{"formula": "HfCp(NMe2)3 adsorbed on bare C54-TiSi2(001)", "case": "coverage 0.64 per nm², intact", "xc": "rev-vdW-DF2", "remark": "not checked against measurements; partly dissociated, with a bond stretched by over 18%; the thin slab distorts; the surface is metastable, as it has a lower form; at best metastable, as a reacted form is lower in r2SCAN+rVV10", "adsorption energy (negative if bound) [eV]": -2.13}